First-principles data

1. Ag₂Cl₆Zr [R3̄]: DFT-LDA elastic stiffness c33 49.64 GPa, elastic stiffness c44 9.17 GPa, Hill-averaged Poisson ratio 0.359, polycrystalline longitudinal sound velocity 3.298 km/s, transverse acoustic velocity vT in polycrystalline form 1.546 km/s, ΘD (elastic) 184.5 K
2. C₅STi₆ [C2/m], pressurized to 3 GPa: CHGNet 0.3.0 (machine-learned potential) mean atomic volume 10.9 Å^3/atom
3. Co₄In₂NiRu [R3̄m]: PET-OMat-S (machine-learned potential) mean atomic volume 13.6 Å^3/atom
4. Pt₂S₃Se₃W [Cm]: DFT-LDA density of electronic states g(E) within roughly 0.2 eV on either side of the Fermi level 0.426 states/eV per atom